Calculations on monoclinic As2 Cu1 Eu2 Ni1 in Pc with r²SCAN yield a shear elastic modulus of 44 GPa and a Young's modulus (Y) of 110 GPa.
With r²SCAN, we obtain for hexagonal Ni2 Sb1 Zr1 in P63/mmc a shear elastic modulus of 68 GPa and a Young's modulus (Y) of 178 GPa.
Calculations on tetragonal Ba1 Mn1 Ru1 Sb2 in P4/nmm with r²SCAN yield a shear elastic modulus of 26 GPa and a Young's modulus (Y) of 66 GPa.
Calculations on orthorhombic Ag1 Au1 Hg1 P2 in Cmcm with r2SCAN+rVV10 yield a shear elastic modulus of 20.6 GPa and a Young's modulus (Y) of 56.7 GPa.
With r2SCAN+rVV10, we obtain for orthorhombic Mn1 Rb2 Se2 in Ibam a shear elastic modulus of 9 GPa and a Young's modulus (Y) of 23 GPa.
With r²SCAN, we obtain for orthorhombic Ca1 Ir1 Zn2 in Cmcm a shear elastic modulus of 21 GPa and a Young's modulus (Y) of 55 GPa.
With r²SCAN, we obtain for tetragonal Co1 In5 Yb1 in P4/mmm a shear elastic modulus of 40 GPa and a Young's modulus (Y) of 101 GPa.
Calculations on monoclinic barium tetrafluoroborate in C2/m with r²SCAN yield a shear elastic modulus of 15 GPa and a Young's modulus (Y) of 40 GPa.